## BiBa4Li4Sb3 (I4mm)
vdW-DF2 results
remark: doubtful: it includes the strain energy of another functional's geometry
energy relative to the composition-weighted average of LiBaBi and LiBaSb in their P4/nmm forms: 1.099 meV/atom

## Bi3Ba4Li4Sb (I4mm)
HSE results
energy relative to the composition-weighted average of LiBaBi and LiBaSb in their P4/nmm forms: 1.036 meV/atom